DFT results

crystal; symmetry; case; method; result
NbTaCN; P3m1; -; PBE; "density of states within about 0.2 eV of the Fermi level 0.394 states/eV per atom; mean Fermi velocity 4.628 10⁵ m/s"
Pb3GeSe4; Pm-3m; lattice fixed to that of Ba3GeSe4; PBEsol; calculated band gap 0.36 eV